gas-phase reaction RuCp2 + SiH(NH2)3 → RuHCp + Si(NH2)3(cyclo[CHCHCHCHCH]), second reactant: a molecular model of a hydride on nitride; surface modeled: silicon nitride
functional: ωB97M-V//ωB97X-D3(BJ)
remark: another of the model's groups binds in the highest saddle, which may lie too low
Eckart tunneling correction factor for the highest transition state at 100 °C: 1
Eckart tunneling correction factor for the highest transition state at 200 °C: 1
Eckart tunneling correction factor for the highest transition state at 300 °C: 1
Eckart tunneling correction factor for the highest transition state at 400 °C: 1

isolated Ca⁰–V⁰ atom pair, lowest-lying state found, taken as positive with the positive pole at V
functional: scalar-relativistic r²SCAN
dipole moment at a separation of 0.5 Å: -1.26 D
dipole moment at a separation of 0.6 Å: 0.27 D
dipole moment at a separation of 0.7 Å: 1.68 D
dipole moment at a separation of 0.8 Å: 1.00 D
dipole moment at a separation of 0.9 Å: 0.84 D
dipole moment at a separation of 1 Å: 0.64 D

reactant adduct in the vapor-phase protolysis step AlF3 + HCl → AlClF2 + HF, spin singlet
functional: ωB97M-V//ωB97X-D3(BJ)
remark: not checked against measurements
H(298 K) − ΣH(free reactants, 298 K): -48.4 kJ/mol

gas-phase dissociative ionization e⁻ + ZrF3(NMe2) → ZrF3⁺ + NMe2 + 2 e⁻
functional: B2GP-PLYP-D3(BJ)//ωB97X-D3(BJ)
remark: not checked against measurements
0 K thermochemical threshold energy: 11.90 eV

Ag_2/WC(0001)-W (clean surface, W-terminated), lowest-energy isomer identified, without surface reaction
functional: RPBE
remark: the same calculation in r2SCAN+rVV10 missed its lab check
Eb = [n E_adatom/slab − E_cluster/slab − (n − 1) E_slab]/n: -0.07 eV
adatom detachment energy (one atom, final state an isolated adatom): -0.14 eV
formation energy per atom with respect to bulk metal: -0.09 eV
Eb/n relative to isolated gas-phase atoms (positive = bound): 2.11 eV

clean Al(111) surface, surface Al atom (bonded to 6 Al, and to Cl and Mo of the adsorbate; 0.3 Å above the adsorbate-free surface's top heavy atom) beside the adsorbed product of the step MoCl5 → MoCl4* + Cl*, surface coverage 0.91 nm⁻²
functional: r²SCAN on r²SCAN+rVV10 geometries
remark: the product may have lower forms
Bader effective charge of aluminum in the ground state: 0.79 e
final-state partial charge on Al from Bader analysis, including the charge of the core hole: -0.43 e

amorphous SiO2 with 4.1 OH per nm², reaction O-H* + Ru(dmpd)2 → O-Ru(dmpd)* + Hdmpd (Ru(dmpd)2 = bis(2,4-dimethylpentadienyl)ruthenium) at a full inhibitor layer of acetic acid (bound by AcOH + OH* → C2H3O2* + H2O; 3.4 per nm²), less one molecule per cell,, 1.45 nm² cell
functional: rev-vdW-DF2//r²SCAN+rVV10
remark: not checked against measurements; a lower path may exist; a spectator ligand has slipped on or left its metal; an unconfirmed saddle; one patch of a glass that a learned potential made; the slab has a lower form
energy of the transition state with respect to the separated reactants: 1.36 eV
ETS − EIS, with the adsorbed state as initial state (IS): 2.07 eV
ΔETS, inhibited minus uninhibited surface, each at its best site: 1.18 eV

Mg interstitial in amorphous SiBCN with an H content of 8%, for q = 0, averaged over cells with only the lowest-energy site of each counted
functional: HSE06 on r²SCAN geometries
remark: not checked against measurements; the glass is a bond-switching model; the guest binds to a flaw of the glass in some cells
E_sol (ref. free Mg atom): -4.48 eV

clean W(110) surface, reaction Hf(NEtMe)4 → C12H31HfN4* + H* (by C-H scission; Hf(NEtMe)4 = tetrakis(ethylmethylamido)hafnium) at a full inhibitor layer of acetylacetone (enol) (bound by Hacac → C5H7O2* + ½ H2; 2.7 per nm²), 1.48 nm² supercell, gas pressure 10 Pa
functional: transition-state theory on rev-vdW-DF2//r²SCAN+rVV10
remark: not checked against measurements; with estimated vibrations
Arrhenius activation energy at 250 °C, relative to the adsorbed state: 1.93 eV
log10 of the forward rate constant from the adsorbed state (s⁻¹) at 250 °C: -9.2
log10 γ (γ = reaction probability per collision) at 250 °C: -23.6

NP-LaPdSn, r2SCAN cell and atomic positions, with c > a > b
functional: LAK + Boltzmann transport with a constant mean free path
remark: the same calculation in r2SCAN missed its lab check
Hall carrier density at 295 K from the absolute value of the average Hall coefficient: 3.36 ×10²² cm⁻³
Hall mobility per nm of mean free path at 295 K: 0.905 cm²/Vs

gaseous SeCl(SMe)⁻, doublet, anion of: chloro(methanethiolato)selenium
functional: ωB97X-D3(BJ)
ZPE correction: 1.087 eV
lowest harmonic frequency: 68 cm^-1
maximum harmonic wavenumber ν̃_max: 3154 cm^-1

the reactant complex of the gas-phase reaction Al(CH3)3 + Si(OH)(CH3)(OSiH3)2 → Al(OSi(CH3)(OSiH3)2)(CH3)2 + CH4, singlet; second reactant: a molecular model of a silanol beside a methyl; surface modeled: a low-k organosilicate
functional: ωB97M-V//ωB97X-D3(BJ)
remark: not checked against measurements
H(298 K) − ΣH(free reactants, 298 K): -78.0 kJ/mol

interfacial C at coincident Rh(111)/w-AlN(000-1) (N-terminated), A = 0.75 nm² per solute, coincidence lattice of 4:3 surface meshes, azimuthal rotation 30°, AlN strained by -0.1% and -0.1%
functional: r2SCAN meta-GGA
remark: not checked against measurements; an idealized interface, with no sites tried inside the AlN
segregation energy from interstitial solution in bulk rhodium to the energetically most favourable site (negative if bound): -0.43 eV

bond scission of adsorbed CH3Cl that gives CH3* and Cl* on rhodium (211)
functional: r²SCAN+rVV10//rev-vdW-DF2
remark: not checked against measurements; the slab's lower magnetic state isn't used
reaction energy with each species adsorbed separately: -1.73 eV

tetragonal dihafnium silicide (space group I4/mcm), silicon interstitial
functional: RPBE + dilute-defect thermodynamics
remark: not checked against measurements
effective E_f of the defect in stoichiometric material at low T: 4.41 eV

a-In–Ga–Zn–O with cation ratio In:Ga:Zn = 5:1:6, O atom (bonded to 2 In and 2 Zn; 2.73 Å from the defect) at an O vacancy holding one H (charge -1; as H on metal; the missing O was bonded to 2 In and 2 Zn; nearest metals Zn at 1.8 Å, In at 2.0 Å, Zn at 2.3 Å, In at 2.7 Å and In at 3.7 Å)
functional: r2SCAN meta-GGA
remark: such values missed their lab check; a learned potential made the glass; it may ionize in a larger cell; metals trap two of the electrons, and in HSE06 such forms are almost never as stable as charge +1
C_Q (e²qQ/h) of ¹⁷O: -1.82 MHz
EFG asymmetry parameter η: 0.60

a-In–Ga–Zn–O with cation ratio In:Ga:Zn = 3:2:1, O atom (bonded to 2 In and 1 Zn; 3.55 Å from the defect) at interstitial H (charge -1; as a hydroxyl; nearest metals Ga at 2.4 Å, Zn at 2.6 Å, In at 2.7 Å, Ga at 2.8 Å and In at 2.9 Å)
functional: HSE06 on r²SCAN geometries
remark: such values missed their lab check; a learned potential made the glass; it may ionize in a larger cell; metals trap two of the electrons, and in HSE06 such forms are almost never as stable as charge +1
C_Q (e²qQ/h) of ¹⁷O: 5.88 MHz

wurtzite gallium nitride, cadmium incorporated on the gallium sublattice, q = -1, defect density 1×10²⁰ cm⁻³, without phonon-carrier scattering
functional: PBEsol (partly with r²SCAN force constants) + T-matrix and Boltzmann transport
remark: the same calculation in r2SCAN missed its lab check on dopants that give free carriers; the defect's scattering is probably a little low
⟨τph-def⁻¹⟩ at 1 THz (IFC perturbation only): 0.044 ns⁻¹
⟨τph-def⁻¹⟩ at 1.5 THz (IFC perturbation only): 0.24 ns⁻¹
⟨τph-def⁻¹⟩ at 2 THz (IFC perturbation only): 0.87 ns⁻¹
⟨τph-def⁻¹⟩ at 3 THz (IFC perturbation only): 12 ns⁻¹
⟨τph-def⁻¹⟩ at 4 THz (IFC perturbation only): 75 ns⁻¹
⟨τph-def⁻¹⟩ at 6 THz (IFC perturbation only): 34 ns⁻¹

reaction Ir(acac)(CO)2* → Ir(acac)(CO)* + CO* on Si-terminated IrSi(011) (axes b < a < c), acac: acetylacetonate
functional: harmonic transition-state theory on optB88-vdW//rev-vdW-DF2
remark: the same calculation in rev-vdW-DF2 missed its lab check on barriers; the saddle has no imaginary mode on a rigid slab
log10(kf/s⁻¹) at 200 °C: 9.6
log10(kf/s⁻¹) at 300 °C: 10.2
log10(kf/s⁻¹) at 400 °C: 10.7
log₁₀(k_−1/s⁻¹), reverse step, per site with θ = 1 for each reacting adsorbate, T = 300 °C: 3.6
log10 of the reaction probability per gas-surface collision at 300 °C: 0.0

B2 TiRh (space group Pm-3m), DFT-r2SCAN optimised crystal structure
functional: PBEsol + Boltzmann transport with a constant mean free path
remark: not checked against measurements; the lattice has imaginary phonons at 295 K in one or more functionals
orbital contribution to the transverse MR ratio (3-axis avg., B·λ = 100 T·nm): 0.84 %
orbital contribution to the transverse MR ratio (3-axis avg., B·λ = 1000 T·nm): 23 %
orbital Δρ∥/ρ0 averaged over three axes at Bℓ = 100 T·nm: 0.36 %
orbital Δρ∥/ρ0 averaged over three axes at Bℓ = 1000 T·nm: 9.6 %

cubic HfRh3 (space group Pm-3m), DFT-r2SCAN optimised crystal structure
functional: DFT (PBEsol)
ρ₀λ product (constant mean free path approximation): 7.18 ×10⁻¹⁶ Ω m²

isolated He⁰–Xe⁰ atom pair, lowest state found, impact parameter b = 0, vs. Ecm
functional: scalar-relativistic r²SCAN
remark: this method missed its lab check on noble gases' repulsion below 80 eV
distance of closest approach at 1000 eV: 0.2927 Å
distance of closest approach at 3000 eV: 0.1684 Å

intermediate of the gas-phase silylation Ir(MeCp)(cod) + SiH4 → Ir(SiH3)(cod) + MeCpH, singlet, whose only reacting bonds are the old Ir-C and the new Ir-Si; MeCpH: 1-methylcyclopentadiene, cod: 1,5-cyclooctadiene
functional: PBE0-D3(BJ)//ωB97X-D3(BJ)
remark: not checked against measurements
H(298 K) − ΣH(free reactants, 298 K): 32.5 kJ/mol

amorphous InGaZnO4 cooled from the melt at 270 K/ps, In atom (bonded to 6 O at 2.04 to 2.36 Å), defect-free, melt-quenched sample 5
functional: r2SCAN meta-GGA
remark: such values missed their lab check, which had only other elements; a learned potential made the glass
C_Q(¹¹⁵In): -147 MHz
EFG asymmetry parameter η: 0.75